At the DFT-LDA level, Hg2AsBr (space group R3m) shows an electronic DOS in a window of about ±0.2 eV centered on the Fermi energy of 0.150 states/eV per atom.
According to SevenNet-0+D3(BJ) (machine-learned potential), ordered KCl₀.₅Br₀.₅ (space group Cm) has an E_f of -2.08 eV atom⁻¹.